Simulation summary

At the DFT (LDA) level, Bi at the Sn position (Bi_Sn) in SnInCo₃S₂ [R-3m] (1-in-4 replacement) (remark: doubtful: it includes the strain energy of another functional's geometry) shows a substitution energy of 0.93 eV.

At the DFT-PBEsol level, a (11-20) slab of cesium hexafluoroniobate(V) (CsNbF₆) [R-3] (film 8.0 angstroms in thickness) shows an E_vac − E_CBM of 3.94 eV.

At the DFT-PBEsol level, ordered RuGe₀.₅Si₀.₅ [P2₁] shows an E_form of -0.49 eV/atom.

At the DFT-r2SCAN level, a neutral vacancy on the As sublattice (V_As) (site 2 of 2) in Ga₃SbAs₂ [P3m1] (24-atom supercell) shows a computed gap between the highest occupied and lowest unoccupied levels of 0.000 eV.

At the DFT-r2SCAN level, Si₂AsP₃O₁₄ [P1] (remark: doubtful: it includes the strain energy of another functional's geometry) shows a SiP₂O₇–SiAs₂O₇ mixing energy (P21/c endmembers as reference) of 7.601 meV per atom.

At the DFT-r2SCAN level, Mo substituting for Ti in TiNbAlC [P-3m1] (1 in 8) shows an a-axis lattice constant of 3.075 Å, a cell length c of 13.80 Å, a mean dopant–neighbour distance over the 3 closest atoms of 2.116 Å and a per-atom volume change ΔV/V0 of -0.631 %.

According to DFT-PBEsol, Zn2SeS [P-4m2] (under +2% of biaxial strain in the (001) plane) has a computed largest energy gap near the Fermi level of 1.449 eV and a computed gap between the highest occupied and lowest unoccupied levels of 1.449 eV.

According to DFT (LDA), VCrCSi [R3m] has a mean density of states in a window of roughly ±0.4 eV centred on EF of 1.073 states/eV per atom, a spin polarisation in the vicinity of the Fermi level of -2.01 % and a largest local magnetic moment (spin contribution) of 0.433 μB.

At the DFT-PBE level, a (001) slab of ordered Zr₀.₂Ti₀.₈N [Immm] (film 22.9 angstroms in thickness) shows a workfunction of 3.00 eV.

At the MACE-MPA-0 (machine-learned potential) level, a (001) slab of Ca₃NAs [Pnma] (film 10.0 angstroms in thickness) shows a surface energy γ of 0.77 J m⁻².

According to SevenNet-l3i5 (machine-learned potential), a (010) slab of MnCrAs₂ [Pmc2₁] (film 6.1 angstroms in thickness) has a surface energy γ of 1.61 J m⁻².

At the DFT-PBE level, a (11-20) slab of Al₂CTe [R3m] (film 5.4 angstroms in thickness) shows a computed band gap of 0.15 eV.